| compound | space group | functional | result | observed |
|---|---|---|---|---|
| alpha-Si3N4 | - | DFT-PBEsol | calculated density 3.162 g/cm^3; mean nearest-neighbour distance 1.731 Å; unit-cell edge length a 7.771 Å; cell parameter along the c axis 5.634 Å; average of the 4 shortest interatomic distances from the Si site 1.740 Å | density = 3.184 g/cm³ (α, theoretical density from lattice constants), a = 7.75, c = 5.62 Å (α) |
| hafnium telluride Hf5Te4 | I4/m | DFT-r2SCAN | calculated density 10.74 g/cm^3; mean nearest-neighbour distance 2.923 Å; unit-cell edge length a 10.70 Å; cell parameter along the c axis 3.787 Å; mean first-shell distance at the Hf site 3.007 Å | - |